* amorphous indium gallium zinc oxide with an atomic ratio of In:Ga:Zn = 2:1:1, O atom (bonded to 1 In, 1 Ga and 1 Zn; 1.77 Å from the defect) at interstitial H (charge -1; as a hydroxyl; nearest metals Zn at 2.4 Å, Zn at 2.5 Å, In at 2.6 Å, In at 2.8 Å and In at 3.0 Å): r2SCAN (remark: such values missed their lab check; a learned potential made the glass; metals trap two of the electrons, and in HSE06 such forms are almost never as stable as charge +1) ¹⁷O QCC (C_Q) 3.59 MHz, EFG asymmetry parameter η 0.75
* amorphous InGaZnO4 of low density (5.24 g/cm³), O atom (bonded to 3 In and 1 Ga at 1.89 to 2.29 Å), defect-free, quenched sample 6: HSE06 on r²SCAN geometries (remark: such values missed their lab check; a learned potential made the glass) ¹⁷O QCC (C_Q) 2.37 MHz
* amorphous indium gallium zinc oxide with an atomic ratio of In:Ga:Zn = 4:1:1, O atom (bonded to 3 In and 1 Zn; 2.82 Å from the defect) at an O vacancy (charge 0; the missing O was bonded to 2 In, 1 Ga and 1 Zn; nearest metals Ga at 1.3 Å, In at 2.0 Å, In at 2.4 Å, Zn at 2.5 Å and In at 3.5 Å): LAK on r²SCAN geometries (remark: such values missed their lab check; a learned potential made the glass) ¹⁷O QCC (C_Q) -3.83 MHz
* amorphous indium gallium zinc oxide with an atomic ratio of In:Ga:Zn = 2:2:1, O atom (bonded to 2 In and 1 Ga; 2.75 Å from the defect) at interstitial H (charge -1; as H on metal; nearest metals In at 1.7 Å, In at 3.1 Å, In at 3.2 Å, Ga at 3.4 Å and Ga at 3.5 Å): LAK on r²SCAN geometries (remark: such values missed their lab check; a learned potential made the glass; usually not the lowest form at this charge; includes a lasting rearrangement of the glass) ¹⁷O QCC (C_Q) 2.82 MHz
* amorphous In-Ga-Zn oxide (In:Ga:Zn = 2:3:1), O atom (bonded to 1 In, 2 Ga and 1 Zn; 3.40 Å from the defect) at interstitial H (charge +1; as a hydroxyl; nearest metals Ga at 2.6 Å, In at 2.6 Å, Ga at 2.7 Å, In at 2.8 Å and In at 3.0 Å): r2SCAN (remark: such values missed their lab check; a learned potential made the glass) ¹⁷O QCC (C_Q) 3.27 MHz, EFG asymmetry parameter η 0.65
* amorphous In-Ga-Zn oxide (In:Ga:Zn = 3:1:1), O atom (bonded to 3 In and 1 Zn at 1.96 to 2.32 Å), defect-free, quenched sample 3: LAK on r²SCAN geometries (remark: such values missed their lab check; a learned potential made the glass) ¹⁷O QCC (C_Q) -1.94 MHz
* a-GaZnO (Ga:Zn = 1:5), O atom (bonded to 1 Ga and 2 Zn; 3.42 Å from the defect) at an O vacancy (charge +2; the missing O was bonded to 4 Zn; nearest metals Zn at 2.4 Å, Zn at 2.5 Å, Zn at 2.5 Å, Zn at 2.7 Å and Zn at 3.6 Å): HSE06 on r²SCAN geometries (remark: such values missed their lab check; a learned potential made the glass) ¹⁷O QCC (C_Q) 5.01 MHz
* amorphous indium gallium zinc oxide with an atomic ratio of In:Ga:Zn = 3:1:2, O atom (bonded to 2 In and 1 Zn; 2.92 Å from the defect) at an O vacancy (charge +2; the missing O was bonded to 1 In, 1 Ga and 2 Zn; nearest metals Zn at 2.6 Å, Zn at 2.9 Å, Ga at 3.1 Å, In at 3.1 Å and In at 3.4 Å): LAK on r²SCAN geometries (remark: such values missed their lab check; a learned potential made the glass; includes a lasting rearrangement of the glass) ¹⁷O QCC (C_Q) 5.99 MHz
* amorphous indium gallium zinc oxide with an atomic ratio of In:Ga:Zn = 3:2:1, O atom (bonded to 1 In and 2 Ga at 1.88 to 2.17 Å), defect-free quenched configuration #1: LAK on r²SCAN geometries (remark: such values missed their lab check; a learned potential made the glass) ¹⁷O QCC (C_Q) 3.65 MHz
* amorphous In-Ga-Zn oxide (In:Ga:Zn = 1:2:1), O atom (bonded to 1 In, 1 Ga and 1 Zn at 1.82 to 2.09 Å), defect-free, quenched sample 3: r2SCAN (remark: such values missed their lab check; a learned potential made the glass) ¹⁷O QCC (C_Q) 5.92 MHz, EFG asymmetry parameter η 0.51
* amorphous In2O3, O atom (bonded to 4 In; 3.98 Å from the defect) at interstitial H (charge +1; as a hydroxyl; nearest metals In at 2.7 Å, In at 2.8 Å, In at 3.1 Å, In at 3.2 Å and In at 3.2 Å): LAK on r²SCAN geometries (remark: such values missed their lab check; a learned potential made the glass; includes a lasting rearrangement of the glass) ¹⁷O QCC (C_Q) -1.95 MHz
* a-Ga2O3, O atom (bonded to 3 Ga; 3.78 Å from the defect) at an O vacancy holding one H (charge +1; as H on metal; the missing O was bonded to 3 Ga; nearest metals Ga at 1.8 Å, Ga at 2.0 Å, Ga at 2.9 Å, Ga at 3.0 Å and Ga at 3.4 Å): HSE06 on r²SCAN geometries (remark: such values missed their lab check; a learned potential made the glass) ¹⁷O QCC (C_Q) 4.67 MHz
* amorphous In-Ga-Zn oxide (In:Ga:Zn = 1:1:4), O atom (bonded to 1 In, 1 Ga and 1 Zn; 2.80 Å from the defect) at interstitial H (charge -1; as H on metal; nearest metals Zn at 1.6 Å, Zn at 1.7 Å, Zn at 2.9 Å, Ga at 3.2 Å and In at 3.5 Å): r2SCAN (remark: such values missed their lab check; a learned potential made the glass; usually not the lowest form at this charge; includes a lasting rearrangement of the glass) ¹⁷O QCC (C_Q) 3.70 MHz, EFG asymmetry parameter η 0.48
* amorphous indium gallium zinc oxide with an atomic ratio of In:Ga:Zn = 1:4:1, O atom (bonded to 2 Ga and 1 Zn; 3.55 Å from the defect) at an O vacancy holding one H (charge -1; as H on metal; the missing O was bonded to 3 Ga; nearest metals Ga at 1.8 Å, Ga at 2.2 Å, Ga at 2.4 Å, Ga at 2.8 Å and Zn at 3.2 Å): LAK on r²SCAN geometries (remark: such values missed their lab check; a learned potential made the glass; it may ionize in a larger cell; metals trap two of the electrons, and in HSE06 such forms are almost never as stable as charge +1) ¹⁷O QCC (C_Q) 4.91 MHz
* a-InGaO (In:Ga = 3:1), O atom (bonded to 2 In and 1 Ga; 2.94 Å from the defect) at interstitial H (charge -1; as H on metal; nearest metals In at 1.8 Å, In at 1.9 Å, Ga at 3.1 Å, In at 3.2 Å and In at 3.4 Å): LAK on r²SCAN geometries (remark: such values missed their lab check; a learned potential made the glass; usually not the lowest form at this charge; includes a lasting rearrangement of the glass) ¹⁷O QCC (C_Q) 4.25 MHz